Simulation summary

Q: What does BEEF-vdW on rescaled rev-vdW-DF2 geometries give for nitrogen ingress at the (10-11) face of ruthenium (the most weakly bound atom of an adsorbed layer of 10.6 N atoms/nm² (7 per cell), with the others left on the surface, from its most stable site up to 2.15 Å deep to that 2.15 to 4.3 Å deep) (remark: not checked against measurements)?
A: The overall activation barrier E_a (not ZPE-corrected) is 1.35 eV.

Q: What does r2SCAN+rVV10 give for the etch step *In + *PH2 + HBr(g) → *In-Br + PH3(g) (HBr turning PH2 into PH3; once the site has reacted with 2 HBr) on bare InP(110) (1.47 nm² cell) (remark: not checked against measurements; other bonds change too; the reference surface relaxed to a lower form)?
A: The most favorable ΔE_r among the sites examined, with reactants and products both at infinite separation is -0.95 eV.

Q: What does collision-limit rate theory on CCSD(T)//ωB97X-D3(BJ) give for the exchange reaction AlF3(g) + SnCl4(g) → AlClF2(g) + SnCl3F(g) (remark: not checked against measurements; no saddle was found, and the real rate may be far lower)?
A: The log10 of the upper-bound bimolecular rate constant in cm³/(molecule·s) at 100 °C (high-pressure limit) is -16.4, the log10 of the upper-bound bimolecular rate constant in cm³/(molecule·s) at 200 °C (high-pressure limit) is -14.6, the log10 of the upper-bound bimolecular rate constant in cm³/(molecule·s) at 300 °C (high-pressure limit) is -13.5 and the log10 of the upper-bound bimolecular rate constant in cm³/(molecule·s) at 400 °C (high-pressure limit) is -12.6.

Task: estimate the hybrid DFT (HSE06) result for a substitutional Mn impurity at the B site (Mn_B) in BN (space group #216) (charge +2, spin 1, about Td symmetry, nucleus: N with 3 B at 1.58 Å and 1 Mn at 1.73 Å, 1.73 Å from the atom with the most spin, mean of 4 alike).
Answer: a_iso(¹⁴N) -3.70 MHz, nitrogen-14 anisotropic hyperfine parameter (A∥ − a)/2 -2.66 MHz, C_Q(¹⁴N) 1.31 MHz, nuclear quadrupole coupling asymmetry η 0.00, Voronoi spin population of the atom -0.066 electrons and spin-up minus spin-down s occupation in the atom's PAW sphere -0.004 electrons

Task: estimate the DFT (r2SCAN) result for an O atom (bonded to 2 In and 1 Zn at 1.87 to 2.13 Å) in amorphous In-Zn mixed oxide with a molar In-to-Zn ratio of 2:1 (defect-free, quenched sample 3) (remark: such values missed their lab check; a learned potential made the glass).
Answer: nuclear quadrupole coupling constant C_Q of ¹⁷O 4.58 MHz and asymmetry parameter of the nuclear quadrupole interaction 0.37

Task: estimate the transition-state theory on RPBE//r2SCAN+rVV10 result for the reaction GeCl4(g) → GeCl3* + Cl* (dissociative adsorption) at the two atoms of the upper terrace's last dimer (bare Si and bare Si) on otherwise H-saturated Si(001)(2×1) containing rebonded SB steps (4.73 nm² cell) (remark: r2SCAN+rVV10 missed its lab check on barriers).
Answer: lg(r/s⁻¹) per free surface site, gas → TS, 1 Torr, 400 °C -2.3, lg(r/s⁻¹) per free surface site, gas → TS, 1 Torr, 600 °C -1.3, lg(r/s⁻¹) per free surface site, gas → TS, 1 Torr, 800 °C -0.7 and lg(r/s⁻¹) per free surface site, gas → TS, 1 Torr, 1000 °C -0.2

Q: What does DD-PBE0 give for an O vacancy in amorphous In-Si-Zn oxide (In:Si:Zn = 3:1:2) (mean over sites, Fermi level at the conduction band minimum, against ½O2) (remark: a learned potential made the glass; not checked against measurements)?
A: The ΔE_f (charge +2) is 3.86 eV.

Task: estimate the G0W0@ωB97X-D3(BJ)//ωB97X-D3(BJ) result for gaseous Sb(NMe2)2 (name: bis(dimethylamido)antimony) (remark: not checked against measurements).
Answer: IE of occupied level 1, numbered from the top with degenerate levels merged 6.6 eV, IE of occupied level 2, numbered from the top with degenerate levels merged 7.8 eV, IE of occupied level 3, numbered from the top with degenerate levels merged 8.2 eV, IE of occupied level 4, numbered from the top with degenerate levels merged 8.8 eV, IE of occupied level 5, numbered from the top with degenerate levels merged 9.4 eV and IE of occupied level 6, numbered from the top with degenerate levels merged 10.2 eV

Task: estimate the hybrid DFT (HSE06) result for a double C substitution at adjacent upper and lower Se sites of an isolated 2H-WSe2 monolayer (remark: not checked against measurements).
Answer: formation energy when neutral (from graphite and solid Se) 6.38 eV

Q: What does rev-vdW-DF2 give for Ti(C12H23P)2Cl4 in the solid state (where C12H23P has the SMILES string C1CCC(PC2CCCCC2)CC1) (molecular crystal, space group P21/c, 2 formula units per primitive cell)?
A: The lowest Γ-point optical phonon wavenumber is 33 1/cm.

Task: estimate the DFT (PBEsol) result for the band of the antisymmetric Hf-N stretch of N bonded to two C and Hf (mixed with the rock of CH3 bonded to N; symmetric N-C stretch of CH3 bonded to N; one mode per cell) at the reacting site after the step O-H* + Hf(NMe2)4 → O-Hf(NMe2)3* + HNMe2 on dimerized Ge(100)-(2×1) slab with one Ge–OH and one Ge–H bond per dimer (all Ge–OH on the same side of the row) (1.3 nm² cell) (remark: another conformer than in r2SCAN+rVV10; the product may have lower forms).
Answer: harmonic frequency 528 1/cm

Q: What does PBEsol on HSE06 geometries give for a substitutional Ca impurity at the Ga site adjacent to a substitutional Cl impurity at the O site (Ca_Ga–Cl_O) in monoclinic Ga2O3 (charge +2, spin 1, on the Ga site with 4 O at a mean 1.84 Å and the O site with 3 Ga at a mean 1.91 Å, about C1 symmetry, nucleus: O with 2 Ga at 1.89 to 2.00 Å and 1 Ca at 2.18 Å, with the most spin)?
A: The isotropic ¹⁷O HFCC is -12.6 MHz, the anisotropic ¹⁷O hyperfine coupling constant b (A∥ = a + 2b) is -42.0 MHz, the ¹⁷O C_Q is -7.15 MHz and the Voronoi spin population of the atom is 0.564 electrons.

Task: estimate the r2SCAN+rVV10 result for one neon atom on suspended defect-free monolayer 1H-MoTe2.
Answer: zero-point contribution to the permeation TS energy with respect to the isolated gas-phase species 0.044 eV

Task: estimate the ωB97X-D3(BJ) (ωB97X-V for some structures) result for the gas-phase ligand exchange W((CH3)3CN)2(N(CH3)2)2 + AlH3 → WH((CH3)3CN)2(N(CH3)2) + AlH2(N(CH3)2).
Answer: molar entropy of the transition structure for elementary step 2 of 2 on the singlet PES relative to the separated reactants (298 K, 1 bar) -199.6 J/(mol K) and ΔE_ZPE (separated reactants → transition state of singlet step 2 of 2) 12.6 kJ mol⁻¹

Q: What does DFT (r2SCAN) give for an O atom (bonded to 1 In, 1 Ga and 2 Zn; 3.29 Å from the defect) at an O vacancy holding one H (charge +1; as H on metal; the missing O was bonded to 2 In, 1 Ga and 1 Zn; nearest metals Ga at 1.9 Å, Zn at 2.1 Å, In at 2.3 Å, In at 2.7 Å and In at 3.2 Å) in amorphous In-Ga-Zn oxide (In:Ga:Zn = 3:2:1) (remark: such values missed their lab check; a learned potential made the glass)?
A: The nuclear quadrupole coupling constant C_Q of ¹⁷O is 2.06 MHz and the asymmetry parameter of the nuclear quadrupole interaction is 0.39.

Q: What does r2SCAN-D4//ωB97X-D3(BJ) give for an intermediate of the gas-phase addition Ta((CH3)3CN)(N(CH3)2)3 + BCl3 → Ta(BCl2NC(CH3)3)(N(CH3)2)3Cl (singlet, with both the old and the new bonds) (remark: not checked against measurements)?
A: The H_rel (298 K, separated reactants as zero) is -146.1 kJ mol⁻¹.

Q: What does hybrid DFT (HSE06) give for a substitutional Ga impurity at the Ti site (Ga_Ti) in ordered PbZr0.5Ti0.5O3 (space group #160) (remark: a lower state may be missing; a further charge may be stable; not checked against measurements)?
A: The upper limit of the stable charge-state range is 3 e.

Q: What does r2SCAN on r2SCAN+rVV10 geometries give for the reaction Si-H + CH3OH → Si-OCH3 + H2 of one molecule with one Si-H bond in hydrogenated amorphous silicon-carbon alloy (a-SiC:H) with 42 at.% H (model composition Si40C44H60) (at one 1.48 Å bond picked as typical, with the attacked Si bonded to 1 H, 1 C and 2 Si, and the leaving H to 1 Si) (remark: not checked against measurements; the glass is a bond-switching model)?
A: The reactant complex energy with respect to the isolated molecule and the empty glass is 0.52 eV.

Q: What does DFT (r2SCAN) give for a substitutional Be impurity at the Al site adjacent to a H interstitial defect (Be_Al–H_i) in wurtzite AlN (space group #186) (charge 0)?
A: The N Bader charge averaged over 3 atoms of the type with the lower signed value among 2 types 1.9 Å from the defect center is -2.40 e, the Bader charge on a single N atom at 1.9 Å from the defect centre, the higher of 2 distinct values there is -2.01 e, the mean Bader charge on 3 Al atoms at 3.0 Å from the defect centre is 2.40 e, the mean Bader charge on 3 Al atoms at 3.1 Å from the defect centre is 2.40 e, the mean Bader charge on 3 Al atoms at 3.3 Å from the defect centre is 2.40 e and the Bader charge of one N atom 3.3 Å from the defect center is -2.41 e.

Q: What does r2SCAN+rVV10 give for the band of the bend of CH bonded to two C and Ru (mixed with the C-C stretch of CH bonded to two C and Ru; the highest in wavenumber of 6 such; 2 modes per cell) at the reacting site after the step RuCp2 → Ru(C5H5)* + C5H5* on clean (110) surface of tantalum (1.2 nm² cell) (remark: the product may have lower forms)?
A: The band composition (share of the assigned motion) is 59 %.

Task: estimate the r2SCAN ΔSCF on r2SCAN+rVV10 geometries result for a surface Hf atom (bonded to 7 O and F; 5.5 Å below the adsorbate-free surface's top heavy atom) beside intact adsorbed AlEt3 on fluorinated monoclinic HfO2(-111), with 18.3 F per nm² (coverage 0.76 per nm²) (remark: its lab check passed, but had no case like this; the surface is metastable, as it has a lower form; partly dissociated, with a bond stretched by over 18%; its calibration, in a metal, may not carry over; a bond of the surface opens; less sure for a transition metal in a compound).
Answer: Hf 4f7/2 core-level binding energy (CLBE, from the surface's pre-adsorption vacuum level, aligned to one measured peak) 23.86 eV

Q: What does PBEsol on r2SCAN geometries give for a substitutional Ta impurity at the Si site (Ta_Si) in Si2Zr (space group #63) (the lowest of the inequivalent sites, rich limits set by the pure elements or spontaneous vacancies, ignoring other compounds) (remark: not checked against measurements)?
A: The Ta impurity formation energy in the Zr-rich limit, referenced to bulk Ta is 0.73 eV and the Ta impurity formation energy in the Si-rich limit, referenced to bulk Ta is 1.87 eV.

Q: What does optB88-vdW//rev-vdW-DF2 give for the reaction AlH(hfac)* → AlH* + hfac* on Cu(111) (hfac: hexafluoroacetylacetonate) (remark: this method puts whole depositions too far uphill)?
A: The reaction energy with each species adsorbed separately is 1.82 eV.

Q: What does r2SCAN+rVV10 give for interstitial O near the interface of amorphous HfO2 on monolayer MoS2 (0.0 Å into the monolayer MoS2 from interface 2, bonded to 1 Hf + 1 S at charge 0, bonded to 1 Hf + 1 S at charge -2) (remark: one site in one model; shallow levels aren't counted; includes a wider rearrangement of the stack)?
A: The stable charge state with the Fermi level at the VBM of monolayer MoS2 is 0.00 e and the charge state with the lowest formation energy for E_F at the CBM of ML MoS2 is -2 e.

Task: estimate the r2SCAN on HSE06 geometries result for a substitutional La impurity at the Zr site adjacent to a H interstitial defect (La_Zr–H_i) in O4SiZr (space group #141) (charge -1, spin 1/2, about C1 symmetry, nucleus: H with 1 O at 0.99 Å, part of the defect, 2.61 Å from the atom with the most spin) (remark: this charge is never the stable one).
Answer: isotropic hyperfine constant a of the ¹H nucleus 10.4 MHz, electron–nuclear dipolar coupling A_dip of ¹H (A∥ = A_iso + 2A_dip) 3.69 MHz and Voronoi spin population of the atom 0.015 electrons

Task: estimate the RPBE at r2SCAN's lattice result for Si on Ge's site next to Si on Ge's site in alpha-quartz GeO2 (space group P3121) (charge 0, C1 symmetry, local vibrational mode: the highest of 16) (remark: its lab check passed, but had no case like this).
Answer: harmonic vibrational frequency 1043 1/cm

Q: What does HSE06 ΔSCF on r2SCAN+rVV10 geometries give for a C atom (in C5H7O2; bonded to H and 2 C) of reacted acetylacetone (enol) (split into C5H7O2 (on Zn) and H (on O)) on fluorinated wurtzite ZnO(10-10) (F coverage 11.9 nm⁻²) (coverage 0.75 per nm²) (remark: not checked against measurements; the surface is metastable, as it has a lower form; other products may be lower)?
A: The shift in carbon 1s binding energy from that of carbon bonded to hydrogen and 2 carbon atoms in acetylacetone vapour is 0.41 eV.

Task: estimate the HSE06 ΔSCF on r2SCAN+rVV10 geometries result for an F atom (bonded to Ga of the surface; one of 2 alike) of reacted SF6 (split into F3S (with no bond to the surface) and 3 × F (on Ga)) on bare (110) face of GaAs (coverage 0.74 per nm²) (remark: not checked against measurements; other products may be lower).
Answer: F 1s BE shift (reference: F attached to S in SF6 vapor) -5.54 eV

Q: What does DFT (r2SCAN) give for an In atom (bonded to 6 O; 3.67 Å from the defect) (the lower in shift of 2 such) at an O vacancy (charge 0; the missing O was bonded to 2 In and 1 Ga; nearest metals In at 1.6 Å, Ga at 1.7 Å, In at 2.6 Å, In at 3.3 Å and In at 3.6 Å) in amorphous In-Ga mixed oxide with a molar In-to-Ga ratio of 2:1 (remark: not checked against measurements; a learned potential made the glass; with the core hole its sign may differ)?
A: The initial-state indium 1s core-electron binding energy minus its mean value in the film without defects is -0.21 eV and the In 1s binding energy shift in the initial-state approximation, relative to the same atom without the defect is 0.03 eV.

Task: estimate the harmonic transition-state theory on rev-vdW-DF2 result for dissociation of adsorbed Al(N(CH3)2)(C2H5)2 into adsorbed Al(C2H5)2 and adsorbed N(CH3)2 on Al-terminated D023-ZrAl3(110) (remark: this method missed its lab check on barriers; a stray imaginary mode, so a lower structure may lie near; a reactant or product has no intact minimum; further bonds break past the saddle).
Answer: log10(k_f/s⁻¹) at 200 °C 7.7, log10(k_f/s⁻¹) at 300 °C 8.8, log10(k_f/s⁻¹) at 400 °C 9.6 and log10 of the reactive sticking coefficient at 300 °C 0.0

Q: What does PBEsol on HSE06 geometries give for a substitutional Ga impurity at the Si site (Ga_Si) in 3C-CSi (3C polytype, charge 0, spin 1/2, about C3v symmetry, nucleus: C with 3 Si at 1.86 Å and 1 Ga at 2.11 Å, with the most spin)?
A: The A_iso(¹³C) is 12.2 MHz, the ¹³C anisotropic hyperfine parameter b (A∥ = a + 2b) is 16.7 MHz and the Voronoi spin population of the atom is 0.174 electrons.

Task: estimate the DFT (PBEsol) result for perovskite-phase CaTiO3 with 2 sodium substituted for calcium and 1 oxygen vacancy for every 8 formula units (lowest arrangement found, stress-free, space group P1, pseudocubic axes a ≤ b ≤ c, single domain at 0 K and fixed strain) (remark: the same calculation in r2SCAN+rVV10 missed its lab check; the perovskite cell's tilts and polarity may come from its cation order; the cell is polar, so this may be a frozen ferroelectric's response; r2SCAN+rVV10 overestimates undoped CaTiO3's permittivity).
Answer: smallest principal static dielectric constant ε_s,min 55.4, intermediate principal component of the diagonalized static dielectric tensor 97.6 and largest principal zero-frequency dielectric constant 131